crystal  space group  theory  largest spin moment on one atom [μB]
orthorhombic MnAg2Ge2O6  Fdd2  r2SCAN  4.470